| Formula | System | Method | Remark | O 1s BE (vs. E_vac of the adsorbate-free surface, one-point calibration to experiment) [eV] | O 1s core-level shift with respect to the substrate line [eV] |
|---|---|---|---|---|---|
| amorphous Al2O3 with 7.2 OH per nm² | surface O atom (bonded to 2 Al, and to Ti of the adsorbate; 1.7 Å below the adsorbate-free surface's top heavy atom) beside intact adsorbed TiI4, coverage 0.90 per nm² | HSE06 ΔSCF on r²SCAN+rVV10 geometries | its lab check passed, but had no case like this; one small patch, and a learned potential made the glass; the surface is metastable, as it has a lower form; partly dissociated, with a bond stretched by over 18%; a bond of the surface opens | 535.46 | -0.53 |